Simulation summary

At the PBEsol level, SnSi₅Ge₆ (Pmm2, no. 25) shows a formation energy per atom of 0.04 eV atom⁻¹.